Calculated properties

| crystal | functional | remark | n-SBH [eV] | p-SBH [eV] |
|---|---|---|---|---|
| Ruddlesden-Popper Ba2ZrS4(001) with a 413 MAX phase AlTi4N3(0001) overlayer | r2SCAN+rVV10 with HSE06 band edges | this method failed a lab check: a barrier's change between two metals on one substrate | -1.34 | 2.70 |